With RPBE ΔSCF on r2SCAN+rVV10 geometries, we obtain for a surface Co atom (bonded to 9 Co, and to Cl of the adsorbate; 0.1 Å above the adsorbate-free surface's top heavy atom; one of 4 alike) beside reacted WOCl4 (split into Cl3OW (on Co) and Cl (on Co)) on adsorbate-free Co (0001) facet (areal coverage of 1.19 per square nanometer) (remark: its lab check passed, but had no case like this; its calibration, in a metal, may not carry over; other products may be lower; about the mean of a spin-split line) a Co 2p3/2 binding energy (referenced to the Fermi level, calibrated to one measured line) of 778.10 eV.